Simulation summary

We ran rev-vdW-DF2 on CH2CHCH(ads) → CH2CHC(ads) + H(ads) on the Ru(0001) surface (remark: this method missed its lab check) and found that its activation energy from the adsorbed reactant is 0.23 eV.